r²SCAN predicts that amorphous SiO2/largely crystalline HfO2 with an oxide layer of 50% V and 50% Y (remark: a learned potential made the glass) has a threshold voltage shift ΔVth of -0.261 V, an additional thickness of 3.122 angstrom and a formation energy per cation from the crystalline oxide of -0.210 eV.